DFT results

Formula; Space group; Method; Result
GaRh2P; No. 14; DFT (r2SCAN); "P 3p orbital occupancy per atom 3.3; DOS-weighted average of E − E_F over occupied P 3p states -5.08 eV"
Bi2RbCs2Br9; No. 150; r2SCAN shifted to the HSE06 gap+SOC; "RI (long-wavelength limit) 2.11; high-frequency dielectric constant 4.44; real part of the complex refractive index at 589 nm 2.33; long-wavelength birefringence 0.003; Δn(589 nm) 0.009; lowest photon energy with direct absorption coefficient α_dir ≥ 1 μm⁻¹ 2.52 eV"
WO5P; No. 19; r2SCAN+U; "effective mass of holes in the b direction 1.3 m0; hole effective mass along the a axis 1.6 m0; hole effective mass along c 2.5 m0"
PtSe2Br2; No. 12; r2SCAN+SOC; "valence-band spin-splitting energy 0.00 meV; valence-band spin-splitting coefficient α 0.00 eV Å; conduction band spin-splitting energy 0.00 meV; linear spin-splitting coefficient of the conduction band 0.00 eV Å"